Formula & Case & Method & Remark & log10 of the ratio of the uptake rate on Cu(111) to that on HfO$_2$ at 150 °C & log10 of the ratio of the uptake rate on Cu(111) to that on HfO$_2$ at 250 °C & log10 of the ratio of the uptake rate on Cu(111) to that on HfO$_2$ at 350 °C \\
\hline
pair of bare Cu(111) and, as its reference, amorphous HfO$_2$ with 6.7 OH/nm² & initial uptake of (cyclopentadienyl)tris(dimethylamido)hafnium after the inhibitor butyl(dimethylamino)dimethylsilane (100 Pa; a layer with a one-molecule gap in each cell wherever it stays), precursor supplied at 10 Pa & transition-state theory on rev-vdW-DF2//r2SCAN+rVV10 (no better than guessing on published processes) & this method missed its lab check on sticking probabilities; first steps on ideal surfaces, not a film's selectivity; one patch of a glass that a learned potential made; this approach missed its lab check on selectivity; uptake on Cu(111) is rough & -1.6 & -2.5 & -2.8 \\